- MnBiSbTe4, 2D sheet: PBE energy of formation -0.14 eV per atom
- PbCdSSe [No. 160], +1.5% biaxial strain in the (0001) plane: LAK hole mass (harmonic mean over directions) 0.607 m_e
- LuTa3O9 [No. 11], -0.75% biaxial strain in the (100) plane: r²SCAN theoretical band gap 3.97 eV
- low cristobalite (SiO2): PBEsol+D3 (remark: doubtful: it includes the strain energy of another functional's geometry) energy relative to the C2/c structure -4.00 meV/atom